Computed values

Calculations on zirconium on the aluminum site next to scandium on the aluminum site (Zr_Al–Sc_Al) in aluminum nitride (charge -1, spin 1, about Cs symmetry, nucleus: Al with 4 N at 1.84 to 1.90 Å, 3.19 Å from the atom with the most spin, mean of 2 alike) with PBEsol on HSE06 geometries (remark: the isotropic part lacks core polarization) yield an isotropic ²⁷Al hyperfine coupling a of 2.82 MHz and an axial ²⁷Al hyperfine coupling b (A∥ = a + 2b) of 0.39 MHz.